the gas-phase reaction AlH(CH3)I → Al(CH3)I + H was studied in r2SCAN+rVV10//PBE0-D3(BJ) (remark: not checked against measurements), where its reaction enthalpy ΔrH at T = 298 K equals 327.9 kJ mol⁻¹.

the gas-phase reaction Ru(cod)(CO)3 → Ru(CO)3 + cod (cod: 1,5-cyclooctadiene) was studied in r2SCAN-D4//PBE0-D3(BJ) (remark: not checked against measurements), where its reaction enthalpy ΔrH at T = 298 K equals 244.7 kJ mol⁻¹.

the gas-phase reaction cyclo[C(CCH)CHCHCHCHCH] → cyclo[C(CCH)CHCHCCHCH] + H was studied in r2SCAN+rVV10//PBE0-D3(BJ) (remark: not checked against measurements), where its reaction enthalpy ΔrH at T = 298 K equals 449.8 kJ mol⁻¹.

the gas-phase oxidative addition Pt(acac)2 + Si2H6 → Pt(SiH3)2(acac)2 (acac: acetylacetonate) was studied in PW6B95-D3(BJ)//ωB97X-D3(BJ) (remark: the same calculation in ωB97M-V missed its lab check on transition metals' reaction enthalpies), where its enthalpy change of the reaction at 298 K equals -77.1 kJ mol⁻¹.